Calculated properties

| Crystal | Symmetry | Functional | Result |
|---|---|---|---|
| SnSiGe2 | R3m | GGA-PBEsol | a-axis lattice constant 4.115 Å; unit-cell parameter c 20.25 Å; ρ_calc 4.902 g/cm³; ⟨d_NN⟩ 2.458 Å; minimum distance from Sn to its nearest neighbors 2.576 Å; longest Sn–neighbour distance in the first coordination sphere 2.645 Å |
| Si₅C | P3m1, no. 156 | r²SCAN | a-axis lattice constant 3.598 Å; unit-cell parameter c 8.976 Å; ρ_calc 2.516 g/cm³; ⟨d_NN⟩ 2.130 Å; minimum distance from Si to its nearest neighbors 1.914 Å; longest Si–neighbour distance in the first coordination sphere 2.341 Å |